[r2SCAN+rVV10] Cu2BeSiTe4 (I-42m, #121): bulk modulus = 62 GPa
[DFT-r2SCAN] Ca-Cu-Al compound Ca2Cu3Al (P63/mmc, #194): bulk modulus = 66 GPa
[r2SCAN+rVV10] Ba2Ag3Se2S2 (I4/mmm, #139): bulk modulus = 51 GPa
[DFT-r2SCAN] Mn-Ni-Ga compound MnNi2Ga3 (P4/mmm, #123): bulk modulus = 137 GPa
[DFT-r2SCAN] Sr-Au-Sn compound Sr2Au3Sn6 (P-62m, #189): bulk modulus = 59 GPa
[DFT-r2SCAN] Ti-Co-Ir-Ga compound TiCoIrGa (F-43m, #216): bulk modulus = 209 GPa
[DFT-r2SCAN] La2Ni2Si (lanthanum nickel silicide) (Immm, #71): bulk modulus = 71 GPa
[DFT-r2SCAN] Sc6Bi2As (scandium bismuth arsenide) (P-62m, #189): bulk modulus = 78 GPa